Within r²SCAN, ZrGe2O6 in C2/c, monoclinic is found to have an avg. on-site spring constant k of Zr of 400 N/m, an avg. on-site spring constant k of Ge of 593 N/m and an avg. on-site spring constant k of O of 281 N/m.

Rb2SnO2 in P212121, orthorhombic was studied in r²SCAN, where its highest infrared-active longitudinal optical mode frequency equals 624 cm-1.

Within r²SCAN, ZnScRhO4 in Imma, orthorhombic is found to have a u_rms(Rh) along a at 298 K of 0.053 Å, a b-axis RMS displacement of Rh at 298 K of 0.058 Å, a √⟨u_c²⟩ of Rh at 298 K of 0.057 Å, a u_rms(O) along a at 298 K of 0.069 Å, a b-axis RMS displacement of O at 298 K of 0.073 Å and a √⟨u_c²⟩ of O at 298 K of 0.074 Å.

PrNiGe2 in Cmcm, orthorhombic was studied in r²SCAN, where its Drude plasma frequency in the a direction equals 4.8 eV, its ħω_p,b equals 3.6 eV and its c-axis plasma frequency equals 4.9 eV.

Within r2SCAN+rVV10, C4H12Cl2FeO4 in P21/c, monoclinic is found to have a specific heat at constant volume at 298 K of 0.979 J/g·K.

Within r²SCAN, Ba3Pb2(BO3)3Cl in C2221, orthorhombic is found to have an electron Fröhlich coupling constant of 5.90, a hole polaron coupling constant (Froehlich alpha) of 4.32, a polaronic binding energy of a hole of 186 meV, a polaron-renormalized hole effective mass of 3.2 m_e and a mean LO phonon frequency ω_LO of 40 meV.

NiPtCuGa in Pmmm, orthorhombic was studied in r²SCAN, where its intrinsic resistivity at 300 K equals 12.0 uOhm cm.

Within r²SCAN, cesium tetraperoxotantalate in I-42m, tetragonal is found to have a √⟨u_c²⟩ of Cs at 298 K of 0.178 Å, a √⟨u_⊥c²⟩ of Cs at 298 K of 0.151 Å, a √⟨u_c²⟩ of Ta at 298 K of 0.112 Å, a √⟨u_⊥c²⟩ of Ta at 298 K of 0.112 Å, a √⟨u_c²⟩ of O at 298 K of 0.152 Å and a √⟨u_⊥c²⟩ of O at 298 K of 0.151 Å.